First-principles data

Task: estimate the PET-MAD-S 1.6 (machine-learned potential) result for Pb4S2SeTe (P4mm).
Answer: ΔH_f -0.6 eV/atom

Q: What does PET-OMAD-S+D3(BJ) (machine-learned potential) give for BiAsS3 (Pmn21)?
A: The ΔH_f is -0.4 eV/atom.

Q: What does r2SCAN+D3(BJ)-ATM give for Zn2SnO4 (zinc orthostannate) (I-42m) (remark: doubtful: it includes the strain energy of another functional's geometry)?
A: The ΔH_f is -1.5 eV/atom.

Task: estimate the BEEF-vdW result for HfNZnZr (C2/m) (remark: doubtful: it includes the strain energy of another functional's geometry).
Answer: ΔH_f -0.9 eV/atom